First-principles data

[r²SCAN] KRb3Cl8F4 [I4/mmm]: enthalpy of mixing ΔH_mix from the P4/mmm end members RbCl2F and KCl2F = 1.080 meV per atom
[HSE12] KRbCl4F2 [P4/mmm] (remark: doubtful: it includes the strain energy of another functional's geometry): enthalpy of mixing ΔH_mix from the P4/mmm end members RbCl2F and KCl2F = 4.278 meV per atom